Computed values

Compound	Symmetry	Functional	Formation enthalpy [eV atom⁻¹]
Al16O48Sb15Y	R3, no. 146	optB86b-vdW	-2.36
GeSe2Sr	Pmc2_1, no. 26	r2SCAN+rVV10	-1.29